Simulation summary

compound; case; theory; C-Al distance at the transition state (a bond that the reaction forms) [Å]; Al-F distance at the transition state (a bond that the reaction forms) [Å]; Al-C distance at the transition state (a bond that the reaction breaks) [Å]; F-Al distance at the transition state (a bond that the reaction breaks) [Å]; lower bound on the transition state's imaginary frequency [cm-1]
fluorinated α-phase Al2O3(0001) with 15.3 F per square nanometre; ligand transfer F* + Al(C2H5)3 → C2H5* + AlF(C2H5)2, which hands C2H5 to a top Al atom (originally bonded to 3 O and 3 F), surface unit cell of 1.37 nm²; r2SCAN+rVV10; 2.13; 2.05; 2.13; 1.76; 93